{"compound": "trigonal Cr1 F6 Mg1 Rb1", "space_group": "P312", "system": "nickel dopant on a chromium site, 1 out of 6", "method": "r²SCAN", "remark": "doubtful: the run may have ended in a false, metastable or unconverged electronic or spin state", "substitution energy [eV]": 4.71}
{"compound": "epsilon-InSe", "space_group": "P-6m2", "system": "Au substituting for In (site 2 of 2), 1 in 16", "method": "r²SCAN", "remark": "doubtful: it includes the strain energy of another functional's geometry", "substitution energy [eV]": 2.09}
{"compound": "L12 CrPt3", "space_group": "Pm-3m", "system": "lithium dopant on a chromium site, 1 out of 8", "method": "GGA-PBEsol", "substitution energy [eV]": -0.71}
{"compound": "tetragonal Ga1 Ti1 Zn1 Zr1", "space_group": "I-4m2", "system": "scandium dopant on a zirconium site, 1 out of 8", "method": "GGA-PBEsol", "substitution energy [eV]": -0.02}
{"compound": "monoclinic As1 Cu3 S1 Se3", "space_group": "Cm", "system": "germanium dopant on an arsenic site, 1 out of 4", "method": "r2SCAN+SOC", "remark": "doubtful: it includes the strain energy of another functional's geometry", "substitution energy [eV]": -1.08}
{"compound": "famatinite-type Cu3AsSe4", "system": "cobalt dopant on an arsenic site, 1 out of 4", "method": "GGA-PBEsol", "substitution energy [eV]": -0.01}
{"compound": "orthorhombic La2 Pd4 Sb3 Sc1", "space_group": "C222", "system": "yttrium dopant on a lanthanum site, 1 out of 6", "method": "GGA-PBEsol", "substitution energy [eV]": 0.38}
{"compound": "trigonal B2 Ta1", "space_group": "P-3m1", "system": "barium dopant on a tantalum site, 1 out of 18", "method": "GGA-PBEsol", "substitution energy [eV]": 7.08}